{"formula": "oxygen vacancy close to the interface between amorphous SiO2 and (010) β-Ga2O3", "case": "1.5 Å from interface 1 in a-SiO2, coordinated by 2 Si", "xc": "r²SCAN", "remark": "one site in one model; includes a wider rearrangement of the stack; the same calculation in HSE06 missed its lab check", "(+2/0) charge transition level above the VBM of β-Ga2O3 [eV]": 1.05}
{"formula": "O vacancy plus S close to the interface between amorphous Al2O3 and β-phase Ga2O3(-201)", "case": "1.1 Å from interface 1 on the amorphous Al2O3 side", "xc": "TASK", "remark": "one site in one model; one charge is only metastable; the glass itself may hold the carrier; includes a wider rearrangement of the stack; the same calculation in HSE06 missed its lab check", "(+3/+2) charge transition level above the VBM of β-Ga2O3 [eV]": 0.14}